First-principles data

At the HSE06, on the structure from r²SCANh, of the electrons alone, at long wavelengths level, monoclinic LaMoO₄ [P2₁/c, no. 14] shows a refractive index in HSE06 of 2.316 and a birefringence in HSE06 of 0.325.
At the HSE06, on the structure from r²SCAN+rVV10, of the electrons alone, at long wavelengths level, LuMoO4 [P-1] shows a refractive index in HSE06 of 2.240 and a birefringence in HSE06 of 0.455.
At the HSE06, on the structure from r²SCAN, of the electrons alone, at long wavelengths level, Hg3GeO4 [P1] shows a refractive index in HSE06 of 2.115 and a birefringence in HSE06 of 0.502.